Calculated properties

Task: estimate the PBE0-D3(BJ)//ωB97X-D3(BJ) result for gaseous Rh(OOH)F5 (remark: spin-contaminated; a ground state's spin is unsure; a species has a lower, rearranged form).
Answer: energy of the quartet relative to the doublet 1.0 kJ/mol

Q: What does ωB97M-V//ωB97X-D3(BJ) give for gaseous Ni(CH3NC(CH3)NCH2)(Me-amd) (Me-amd: N,N'-dimethylacetamidinate) (remark: spin-contaminated)?
A: The energy of the quartet relative to the doublet is 36.3 kJ/mol.